## ordered As2S1.5Se1.5, neutral As-on-S antisite (As_S) (site 2 of 3) in a sheet, 30 atoms per supercell
DFT (PBE) results
vertical height h between the lowest and highest atoms: 5.783 Å
average outward relaxation of the first-neighbor shell around the defect: -0.055 Å
largest displacement magnitude among host-lattice atoms: 0.128 Å

## Mo4Se7S, neutral Mo vacancy (next to 6 Se) in a sheet, 36-atom cell
DFT (PBEsol) results
vertical height h between the lowest and highest atoms: 3.374 Å
average outward relaxation of the first-neighbor shell around the defect: -0.098 Å
largest displacement magnitude among host-lattice atoms: 0.119 Å

## WSe2, neutral W-on-Se antisite (W_Se) in a sheet, 36 atoms per supercell
DFT (PBE) results
vertical height h between the lowest and highest atoms: 3.474 Å
average outward relaxation of the first-neighbor shell around the defect: 0.020 Å
largest displacement magnitude among host-lattice atoms: 0.092 Å

## HfZrO3Te, neutral Zr vacancy defect (Vac_Zr) in a sheet, 24 atoms per supercell
DFT (PBEsol) results
vertical height h between the lowest and highest atoms: 5.770 Å
average outward relaxation of the first-neighbor shell around the defect: 0.133 Å
largest displacement magnitude among host-lattice atoms: 0.239 Å

## ordered BiSbSe0.5Te2.5, neutral Bi vacancy defect (Vac_Bi) in a sheet, 20 atoms per supercell
DFT (PBEsol) results
vertical height h between the lowest and highest atoms: 7.405 Å
average outward relaxation of the first-neighbor shell around the defect: -0.016 Å
largest displacement magnitude among host-lattice atoms: 1.707 Å

## ordered Sn0.5Ge0.5Bi2Se4, Pb substituting for Bi (Pb_Bi) (site 3 of 4) in a sheet, dopant: Pb, 12.5%
DFT (r2SCAN) results
vertical height h between the lowest and highest atoms: 10.76 Å
average of the 6 shortest interatomic distances from the doping site: 3.056 Å
areal strain based on area per atom: 0.546 %

## HfSe2, P substituting for Se in a sheet, under -0.8% of biaxial strain in its plane, 4.17% P
DFT (PBEsol) results
vertical height h between the lowest and highest atoms: 3.199 Å
average of the 3 shortest interatomic distances from the doping site: 2.510 Å
areal strain based on area per atom: 0.000 %

## ordered GeS0.5Se0.5, neutral Ge vacancy defect (Vac_Ge) (next to 2 S and 1 Se) in a sheet, 32 atoms per supercell
DFT (PBE) results
vertical height h between the lowest and highest atoms: 2.873 Å
average outward relaxation of the first-neighbor shell around the defect: 0.319 Å
largest displacement magnitude among host-lattice atoms: 0.354 Å

## RuOCl2, Fe substituting for Ru (Fe_Ru) in a sheet, 11.1% Fe-doped, at an in-plane biaxial strain of -1%
DFT (PBE) results
vertical height h between the lowest and highest atoms: 3.332 Å
average of the 2 shortest interatomic distances from the doping site: 1.788 Å
areal strain based on area per atom: 0.000 %

## MoSSe, Cl substituting for Se in a sheet, 12.5% Cl
DFT (r2SCAN) results
vertical height h between the lowest and highest atoms: 3.366 Å
average of the 3 shortest interatomic distances from the doping site: 2.583 Å
areal strain based on area per atom: 0.236 %

## WS2, neutral S-on-W antisite (S_W) in a sheet, 36 atoms per supercell
DFT (PBE) results
vertical height h between the lowest and highest atoms: 3.168 Å
average outward relaxation of the first-neighbor shell around the defect: 0.065 Å
largest displacement magnitude among host-lattice atoms: 0.108 Å

## BiSb3Te6, neutral Te vacancy (site 5 of 6) in a sheet, 20-atom cell
DFT (PBEsol) results
vertical height h between the lowest and highest atoms: 7.338 Å
average outward relaxation of the first-neighbor shell around the defect: -0.086 Å
largest displacement magnitude among host-lattice atoms: 0.244 Å